{"formula": "clean W(110)", "case": "Mo(CO)6 adsorbed on a full inhibitor layer of ethanol (bound by EtOH → C2H5O* + ½ H2; 6.7 per nm²), less one molecule per cell,, 1.48 nm² of surface per supercell", "xc": "rev-vdW-DF2//r2SCAN+rVV10", "remark": "not checked against measurements; the reference layer relaxed to a lower form", "molecular ΔE_ads (negative for binding) [eV]": -0.26}
{"formula": "amorphous SiO2 with 4.1 OH per nm²", "case": "tricarbonyl(trimethylenemethane)ruthenium adsorbed on a full inhibitor layer of (tert-butyl)(dimethylamino)dimethylsilane (bound by SiMe2(tBu)(NMe2) + H* → SiC6H15* + C2H7N; 2.1 per nm²), less one molecule per cell,, 1.45 nm² cell", "xc": "r2SCAN+rVV10", "remark": "not checked against measurements; one patch of a glass that a learned potential made; the slab has a lower form", "molecular ΔE_ads (negative for binding) [eV]": -0.66}